DFT results

Crystal	System	Method	Remark	Result
a-InGaZnO4 cooled at a rate of 270 × 10¹² K/s	Ga atom (bonded to 5 O; 3.63 Å from the defect) at an O vacancy holding one H (charge -1; as H on metal; the missing O was bonded to 1 In and 3 Zn; nearest metals In at 1.6 Å, In at 1.8 Å, Zn at 2.0 Å, Zn at 3.6 Å and In at 3.9 Å)	r2SCAN	such values missed their lab check; a learned potential made the glass; metals trap two of the electrons, and in HSE06 such forms are almost never as stable as charge +1; includes a lasting rearrangement of the glass	nuclear quadrupole coupling constant C_Q of ⁷¹Ga 16.2 MHz; EFG asymmetry parameter η 0.85
reaction H2* → 2 H* on Si-terminated CoSi2(111) precovered with 13.5 Si per nm²	supercell area of 1.12 nm²	rev-vdW-DF2	this method missed its lab check on clean surfaces' barriers; the saddle has no imaginary mode on a rigid slab; the clean surface was searched harder than the layer; the clean surface's value is doubtful	ΔΔE_TS (covered − clean, each vs. gas phase) 0.09 eV
bare Mo(110) surface	reaction SiH2(NEt2)2 → SiH(NEt2)2* + H* (SiH2(NEt2)2 = bis(diethylamino)silane), surface cell area 1.12 nm²	r2SCAN+rVV10	not checked against measurements	ΔEr for forming the adsorbed products from the non-interacting reactants -3.77 eV
4H-SiC(0001) with bilayer-height steps and H termination away from the reaction site	reaction SiH4(g) → SiH3* + H* (dissociative adsorption; SiH3 goes to the C atom and H to the Si atom) at an atom of a step's edge and a top atom bonded to it (bare C and bare Si), 2.62 nm² supercell	r2SCAN+rVV10	-	TS distance between the Si and C atoms that become bonded 2.69 Å; TS distance between the H and Si atoms that become bonded 1.70 Å; transition-state interatomic distance of the Si–H bond broken in the reaction 1.63 Å; lower bound on the TS imaginary frequency 146 1/cm
amorphous mixed oxide of indium, gallium and zinc in the atomic proportions 10:1:1	O atom (neighbours In at 2.08 Å (which has 6 O), In at 2.12 Å (5 O), In at 2.17 Å (5 O)), quenched structure 4, no defects	LAK ΔSCF on r2SCAN geometries	not checked against measurements; a learned potential made the glass	O 1s core-level binding energy shift relative to the O average in the defect-free film -0.51 eV
an isolated pair of neutral Ca and W atoms	lowest electronic state found, relative to the separate atoms	scalar-relativistic MP2	not checked against measurements; lacks spin-orbit coupling, which matters here; less sure, as one determinant describes the pair poorly	pair interaction energy at an interatomic distance of 2 Å 2.116 eV
substitutional W on Ti sites at the (113) twin boundary in C54 TiSi2	1.4 at./nm² of solute, a < b < c	r2SCAN	not checked against measurements; the solute's site lies off the boundary plane	E_seg (best site, relative to the matching site in bulk TiSi2, negative if bound) 0.02 eV
the gas-phase reaction ZnMe(OSiH3) → Zn(OSiH3) + Me	-	a collision-limit estimate on ωB97M-V//PBE0-D3(BJ)	not checked against measurements	upper bound on log10(k∞/s⁻¹) at 200 °C -18.2; upper bound on log10(k∞/s⁻¹) at 300 °C -11.9; upper bound on log10(k∞/s⁻¹) at 400 °C -7.5